Calculated properties

With transition-state theory on PBEsol, we obtain for Ti/Ru(10-10) (single adatom) (remark: the same calculation in r2SCAN+rVV10 missed its lab check on barriers; only a scale, as the barrier is under 3 kT) a rate per path of hopping in the easiest direction (250 °C) of 4.1e+11 s⁻¹ and a rate per path of hopping in the easiest direction (400 °C) of 6.8e+11 s⁻¹.

With optB86b-vdW on r²SCAN geometries, we obtain for La substituting for Mo (La_Mo) in molybdenum phosphide (MoP) in P-6m2 (chemical potentials bounded by the elemental phases or spontaneous vacancy formation, competing compounds not considered) (remark: not checked against measurements) a solution energy (Mo-rich, La from bulk La) of 2.55 eV and a solution energy (P-rich, La from bulk La) of 1.18 eV.

Calculations on an O vacancy near the interface of HfO2/SiO2 on Si0.5Ge0.5(001) strained to Si (0.3 Å into the Si0.5Ge0.5 from interface 1, the upper (001) face of Si0.5Ge0.5 against SiO2, total charge 0, reaction: Si-Si + H2O → Si-OH + H-Si) with RPBE (remark: one path at one site in one model; not checked against measurements) yield a forward barrier of 3.07 eV, a reverse barrier of 1.39 eV and a reaction energy (final less initial state) of 1.68 eV.

With PBEsol on rescaled r²SCAN geometries, we obtain for an unsupported (001) film with a thickness of 1.11 nm, made of nickel monosilicide (NiSi) in Pnma (16-atomic-layer slab, Si-terminated on both sides, unrelaxed spacing of 0.59 Å to the subsurface Ni layer, ordered O adlayer of 5.9 atoms/nm² on the top surface) a density of states at the Fermi level (per atom of the conductor) of 0.335 states/(eV atom).

With r²SCAN+rVV10, we obtain for Hf0.5Zr0.5O2 in the polar orthorhombic Pca2_1 structure with Se substituted on 1.56% of the anion sites (stress-free, Hf16Zr16O63Se SQS supercell, one configuration) (remark: not checked against measurements) a lattice constant a of 5.263 Å, a lattice constant b of 5.070 Å and a lattice constant c of 5.089 Å.

With transition-state theory on HSE06-D3(BJ)//r²SCAN+rVV10, we obtain for the reaction N-H* + N-Ta(NH2)4* → (N)2Ta(NH2)3* + NH3 (condensation; following N-H* + TaCl5 → N-TaCl4* + HCl and then N-TaCl4* + NH3 → N-TaCl3(NH2)* + HCl and then N-TaCl3(NH2)* + NH3 → N-TaCl2(NH2)2* + HCl and then N-TaCl2(NH2)2* + NH3 → N-TaCl(NH2)3* + HCl and then N-TaCl(NH2)3* + NH3 → N-Ta(NH2)4* + HCl; the grafted Ta is bonded to one NH of the surface) on β-Si3N4(0001) with NH2 at 6.0 × 10¹⁴ cm⁻² and NH at 6.0 × 10¹⁴ cm⁻² (1.50 nm² surface cell) (remark: not checked against measurements; may be largely strain) a log10 of the rate constant of crossing the barrier in s⁻¹ (100 °C) of -4.3, a log10 of the rate constant of crossing the barrier in s⁻¹ (200 °C) of -1.1, a log10 of the rate constant of crossing the barrier in s⁻¹ (300 °C) of 1.0 and a log10 of the rate constant of crossing the barrier in s⁻¹ (400 °C) of 2.4.

With r²SCAN+rVV10 on r²SCAN geometries, we obtain for one impact of a neutral 50 eV Ar atom on aminated monoclinic HfO2(001), with 3.8 bridging NH2 and 3.8 bridging OH per nm², after adding 3.8 HF per nm² (impinging normally, impact parameters 0.12 Å (F, 0.3 Å above the top) and 1.94 Å (Hf, 0.8 Å below the top), slab 0 K) (remark: not checked against measurements; one trajectory, not a mean) a lasting energy change (of the relaxed slab and whatever left it, at rest, over the untouched slab and the free projectile) of 3.15 eV.

With r²SCAN+rVV10 with HSE06 band edges, we obtain for N on S's site in stibnite Sb2S3 in Pnma (on the 4c site with 3 Sb neighbours at a mean 2.75 Å) (remark: a lower state may be missing; a further charge may be stable; a charge may not be stable; this method missed its lab check) a highest stable charge of 5 e and a lowest stable charge of -1 e.

With r²SCAN+rVV10, we obtain for 2H-MoTe2 (P63/mmc) with O on 1% of the Te sites (2.6×10²⁰ cm⁻³) (bulk layered crystal, periodic array of neutral dopants, at the undoped r2SCAN+rVV10 lattice, site symmetry 3m) (remark: not checked against measurements) a mean nearest-neighbor distance of O of 2.067 Å, a displacement of O from the lattice site of 0.91 Å and a mean nearest-neighbor distance of the replaced atom in the undoped host of 2.722 Å.

Calculations on the Al-terminated NiAl(100) slab with one Sn atom substituted for Al in its uppermost atomic plane with rev-vdW-DF2 yield a height of Sn above the clean surface's top atoms of 0.70 Å, a displacement of Sn from the lattice site of 0.70 Å, a distance from Sn to the nearest Ni of 2.87 Å, a distance from Sn to the nearest Al of 2.99 Å, a Bader charge of Sn of -0.01 e and a largest displacement of a host atom of 0.04 Å.

Calculations on the aqueous half-reaction [SnCl2(OH)2(H2O)2] + 2 H⁺ + 2 e⁻ ⇌ [SnCl2(H2O)] + 3 H2O with PBE0-D3(BJ)/SMD//B3LYP-D4 with 12 explicit outer waters (remark: the method's mean absolute error on like measurements is 0.19 V) yield a standard reduction potential vs SHE of 0.37 V.

Calculations on a slab model of the monoclinic ZrO2 (001) surface (P21/c, free-standing, 6 cation layers) (2×1 lateral cell (54 Å²), no adsorbates, 1 substitutional Ge at Zr sites, dopants in the film centre) with LDA on r²SCAN+rVV10 geometries (remark: not checked against measurements; the doped film is only metastable) yield a solution energy (taking up rutile GeO2 and giving off monoclinic ZrO2) of 0.699 eV per Ge and a magnitude of the change on doping in the vacuum-level step of 0.14 eV.

Calculations on cyclo[CH(SiI3)CHCHCHCH] adsorbed on Mo/Si-terminated tetragonal MoSi2(110) with detailed balance with unit sticking on rev-vdW-DF2 (remark: this method missed its lab check on binding energies; some starts fell apart, so it may be short-lived) yield a log10 of the desorption rate constant in s⁻¹ (200 °C) of -12.9, a log10 of the desorption rate constant in s⁻¹ (300 °C) of -7.5 and a log10 of the desorption rate constant in s⁻¹ (400 °C) of -3.7.

Calculations on the reaction Si2Cl6* → 2 SiCl3* on Si-terminated Mo3Si(110) precovered with 8.9 Si per nm² (1.35 nm² cell) with RPBE//rev-vdW-DF2 (remark: the path may rise further; only an estimate, as no saddle converged; the reactant is unbound in this method, so this means little) yield an activation barrier from the adsorbed reactant of 1.03 eV.

With rev-vdW-DF2, we obtain for the reaction CoCl2* → CoCl* + Cl* on Co/Si-terminated CoSi(100) precovered with 6.8 CH3 per nm² (1.17 nm² cell) (remark: this method missed its lab check on clean surfaces' barriers; the barrier may be too high, as the path starts above the reactants' lowest state; the layer rearranges into a higher form than its reference, and a lower one may exist) an energy of the transition state relative to the gas-phase reactant of -1.98 eV and an energy of the transition state less that on the clean surface, both relative to the gas of 1.35 eV.

With HISS, we obtain for near-interface N_O plus H in an a-Al2O3/a-In3GaZn2O8 stack (within non-crystalline In3GaZn2O8, 0.1 Å from interface no. 1) (remark: one site in one model; the glass itself may hold the carrier; the passivant doesn't stay bonded at the defect; includes a wider rearrangement of the stack; its depth differs with its charge; the same calculation in HSE06 missed its lab check) a transition level above valence band of amorphous In3GaZn2O8 (+5/0) of 2.28 eV.

Calculations on an added Cl atom (bonded to 2 Si at 2.13 to 2.19 Å with an angle of 102°; 1.9 Å into the amorphous SiO2 from the interface) at an N vacancy with added Cl (charge 0; 1.9 Å into the amorphous SiO2 from the interface) in a stack of SiO2/Si3N4 with PBEsol ΔSCF on HSE06 geometries (remark: atoms' shifts narrowly missed their lab check; one small model of the interface; atoms move off their sites) yield a core-level Cl 2p3/2 binding energy (from the valence band maximum of amorphous Si3N4, calibrated to one measured line) of 200.73 eV.

With HSE06 (relaxed in HSE06) + transition-state theory with r²SCAN prefactors, we obtain for interstitial H in amorphous In2O3 (in cells of 150 atoms) (independent structural model 2 with 150 atoms) (remark: a learned potential made the glass; the activation energy is too high, to judge by measurements on In-Ga-Zn oxides) a log10 of the defect's diffusivity in cm²/s (charge +1, at 100 °C) of -20.6, a log10 of the defect's diffusivity in cm²/s (charge +1, at 200 °C) of -16.5, a log10 of the defect's diffusivity in cm²/s (charge +1, at 300 °C) of -13.9 and a log10 of the defect's diffusivity in cm²/s (charge +1, at 400 °C) of -12.1.

Calculations on a Ga atom (bonded to 4 O; 3.80 Å from the defect) at an O vacancy with one H 3.4 Å away (charge -1; as H on metal; the missing O was bonded to 1 Ga and 3 Zn; the metals nearest to the vacant site are Zn at 1.5 Å, Ga at 1.6 Å, Zn at 2.8 Å, Zn at 3.3 Å and Zn at 3.4 Å) in amorphous indium gallium zinc oxide with an atomic ratio of In:Ga:Zn = 1:1:2 with r2SCAN meta-GGA (remark: not checked against measurements; a learned potential made the glass; metals trap two of the electrons, and in HSE06 such forms are almost never as stable as charge +1; without the cell's charged background, about 0.2 eV higher per unit of positive charge; with the core hole its sign may differ) yield an initial-state Ga 1s binding-energy shift (relative to its element's mean in the defect-free film) of 0.09 eV and an initial-state Ga 1s binding-energy shift (relative to the same atom without the defect) of 0.12 eV.

Calculations on oxygen vacancy with 2 incorporated hydrogen atoms near the interface of amorphous Al2O3 on amorphous SiO2 (within non-crystalline SiO2, 1.7 Å from interface no. 1) with HISS (remark: one site in one model; the passivant doesn't stay bonded at the defect; includes a wider rearrangement of the stack; an unsure charge correction; the same calculation in HSE06 missed its lab check) yield a transition level above valence band of amorphous Al2O3 (+4/+2) of 2.20 eV.

With HSE06 hybrid DFT, we obtain for vanadium substituting for Hf in hafnium silicate (HfSiO4) in I4_1/amd (charge 0, spin 1/2, about D2d symmetry, nucleus: V with 8 O at 2.05 to 2.17 Å, part of the defect and with the most spin) a net spin on the atom (in its Voronoi cell) of 1.052 electrons, a net s spin on the atom (in its PAW sphere) of 0.006 electrons, a net p spin on the atom (in its PAW sphere) of 0.009 electrons and a net d spin on the atom (in its PAW sphere) of 1.031 electrons.

Calculations on gaseous CdO (name: cadmium monoxide) with CCSD(T)//ωB97X-D3(BJ) (remark: not checked against measurements; the neutral has a lower form; this method's vertical and adiabatic electronic energies are in an impossible order, so at least one is poor) yield an adiabatic electron affinity of 2.29 eV.

With a mean-field microkinetic model on r²SCAN+rVV10//rev-vdW-DF2 (worse than guessing on published processes), we obtain for thermal ALD growth of Ni2Al3 on the aluminum-terminated (10-11) surface of Ni2Al3 by alternating exposures to Ni(CO)4 (first) and Al(CH3CH(CH2)CH3)3 (second) (doses: 10 Pa for 2 s then 100 Pa for 10 s, with 5 s purges) (remark: this model missed its lab check; growth from the precursor alone may be false; the model has no sink for the precursor's carbon, so any that stays limits growth; unlimited, CVD-like growth from an endless supply of gas, off the film's composition, with solid C favoured; the co-reactant alone keeps depositing its own metal; the precursor alone deposits more if its residues can form a compound) a net Al growth per cycle (400 °C) of 300000 atoms/nm² and a net Ni growth per cycle (400 °C) of 1300 atoms/nm².

Calculations on the reaction Al(N(CH3)2)3* → Al(N(CH3)2)2* + N(CH3)2* on Al-terminated RuAl(100) precovered with 2.5 (Cp) per nm² (1.61 nm² cell) with rev-vdW-DF2 (remark: this method missed its lab check on clean surfaces' barriers; any barrier to entering the layer is left out) yield an energy of the transition state relative to the gas-phase reactant of -0.01 eV.

Calculations on the removal of one surface atom as SiF2(g) on partially F-substituted Si(100)-(2×1):Br (one Br per dimer atom, 1.7 Br nm⁻² exchanged for F) (surface unit cell of 1.18 nm²) with RPBE//r²SCAN+rVV10 (remark: not checked against measurements; an upper bound) yield a removal energy (at the easiest site found, with any ligands taken from the surface) of 3.88 eV.

Calculations on a P interstitial defect (P_i) in rhodium silicide (RhSi) in Pnma (a further low-energy defect structure, host Si dislodged to an off-lattice position by P taking its site, 6 Rh and 1 Si around the P atom, which lies 0.21 Å from the closest ideal Si site) with r2SCAN meta-GGA yield a vibrational energy ħω of P in the fixed host (lowest of three modes) of 37 meV, a vibrational energy ħω of P in the fixed host (middle of three modes) of 40 meV and a vibrational energy ħω of P in the fixed host (highest of three modes) of 45 meV.

With r²SCAN with half a core hole, we obtain for an O atom (neighbours Zn at 1.91 Å (which has 4 O), In at 2.13 Å (6 O), In at 2.21 Å (5 O), In at 2.50 Å (6 O)) in amorphous indium gallium zinc oxide with an atomic ratio of In:Ga:Zn = 10:1:1 (pristine, quenched model 7, 1 eV broadening, energies calibrated against the measured ZnO peak) (remark: not checked against measurements; a learned potential made the glass) a peak cross-section of the O K-edge absorption (1st of 2 peaks) of 1.03 Mb and a peak cross-section of the O K-edge absorption (2nd of 2 peaks) of 0.90 Mb.

With LAK on r²SCAN geometries, we obtain for a Zn atom (bonded to 4 O; 3.73 Å from the defect) at an O vacancy (charge +2; the missing O was bonded to 4 Zn; nearest metals Zn at 1.9 Å, Zn at 2.2 Å, Zn at 2.5 Å, Zn at 2.5 Å and Zn at 3.3 Å) in a-In-Zn-O (cation ratio In:Zn = 1:5) (remark: such values missed their lab check; a learned potential made the glass) a quadrupole coupling C_Q of ⁶⁷Zn of 22.9 MHz.

With DFT (PBEsol), we obtain for the band of the Zn-C stretch of CH2 bonded to C and Zn (one mode per cell) at the reacting site before the step ZnEt* → Zn* + Et* (earlier: ZnEt2 dissociates at its bond to Et) on uncovered (111) face of iridium (1.0 nm² supercell) (remark: not checked against measurements) an infrared intensity (per cell, field normal to the surface) of 2.2 km/mol.

With PBEsol on r²SCAN geometries, we obtain for dissolved Be in TiN in Fm-3m (rich limits set by the pure elements or spontaneous vacancies, ignoring other compounds) (remark: the same calculation in r2SCAN missed its lab check) an equilibrium activation energy of diffusion by Ti vacancies, from its most stable site (Ti-rich) of 5.60 eV, an equilibrium activation energy of diffusion by N vacancies, from its most stable site (Ti-rich) of 2.82 eV, an equilibrium activation energy of diffusion by Ti vacancies, from its most stable site (N-rich) of 3.07 eV and an equilibrium activation energy of diffusion by N vacancies, from its most stable site (N-rich) of 10.44 eV.

With r²SCAN-D4//ωB97X-D3(BJ), we obtain for the gas-phase formation of WH2(O)2 and HCl from WH(O)2Cl and H2 by protonolysis (remark: the same calculation in ωB97M-V missed its lab check on activation energies; the saddle lies below the separated products) an activation enthalpy at 298 K (from separated reactants, singlet path) of 125.8 kJ/mol.

Calculations on Zr substituting for Ce (Zr_Ce) in fluorite ceria with DD-RSH-CAM yield a lowest stable charge of 0.00 e.